First-principles data

A two-dimensional structure of PtPdSe2S2 was studied in HSE06, where its computed E_gap equals 2.03 eV. ordered AlSe0.5S0.5 [P3m1] (at 4.5 GPa) was studied in PBE+D3(BJ), where its directional harmonic mean hole mass ⟨1/m_h*⟩⁻¹ equals 0.408 m₀. BaGdAuSi3 [Fddd] was studied in PBE+U, where its total magnetic moment per atom equals 1.25 μB per atom. BC2N [P222_1] was studied in PBE, where its directional harmonic mean hole mass ⟨1/m_h*⟩⁻¹ equals 0.421 m₀. Within MACE-MPA-0 (machine-learned potential), GaAlP2 [Pmc21] is found to have a formation enthalpy of -0.52 eV per atom. Within AM05, ZrCS [C2/m] (-1% biaxial strain in the (001) plane) is found to have a DOS within ~0.2 eV of E_F of 0.270 states/eV per atom. Within PET-MAD-S 1.6 (machine-learned potential), InBSH4 [F-43m] is found to have a compression modulus of 57 GPa. Within r²SCAN, Ru2CoNi [Pmmm] (remark: doubtful: it includes the strain energy of another functional's geometry) is found to have a formation enthalpy of 0.21 eV per atom.